crystal & space group & case & method & remark & result \\
\hline
Mg$_{4}$Ag$_{3}$In & P4/mmm & - & PET-OMAD-S (machine-learned potential) & - & formation energy -0.20 eV per atom \\
Sn4STe3 & C2/m & - & PET-OMat-S (machine-learned potential) & - & V/N 30.7 Å³/atom \\
YCuSnSe2S & Cc & +2.4% biaxial strain in the (100) plane, other dimensions held & SevenNet-l3i5 (machine-learned potential) & - & energy difference ΔE with respect to the unstrained lattice 6.973 meV atom⁻¹; mean in-plane stress σ$_{∥}$ (positive = tensile) 1.816 GPa \\
ordered ZnGe$_{0.5}$Si$_{0.5}$P$_{2}$ & I$\bar{4}$2m & - & r²SCAN & - & lowest zone-center optical phonon frequency (negative if imaginary) 110.3 1/cm; κ$_{l}$,avg (300 K) 35.84 W/m·K; lattice thermal conductivity perpendicular to the c axis at room temperature 37.28 W/m·K; c-axis lattice thermal conductivity at room temperature 32.96 W/m·K; orientation-averaged phonon thermal conductivity at room temperature for isotopically pure material 38.27 W/m·K \\
BaLaAu$_{4}$ & Cmmm & - & vdW-DF3-opt2 & - & V/N 26.0 Å³/atom \\
Al$_{4}$BAs$_{3}$P$_{2}$ & R3m & - & PET-OMat-S (machine-learned potential) & - & incompressibility 79 GPa \\
ordered In$_{0.4}$Al$_{0.6}$P & I$\bar{4}$m2 & at a pressure of 2 GPa & HSE06 & - & calculated min. direct gap 2.077 eV \\
HfPdSi & Pnma & - & PBEsol & - & incompressibility 186 GPa \\
TiCu$_{4}$Al & F$\bar{4}$3m & - & PBEsol & - & ρ(300 K) 49.3 uOhm cm \\
ordered In$_{0.125}$Ga$_{0.5}$Al$_{0.375}$As & R3m & - & PET-OMat-S (machine-learned potential) & - & incompressibility 60 GPa \\
Ag3Pd5Ni2 & Pm & - & HSE06 & doubtful & formation energy -0.10 eV per atom \\
disodium tetrachloromercurate & Cmmm & - & PBEsol & doubtful & hole effective mass (harmonic mean over directions) 2.146 m_e \\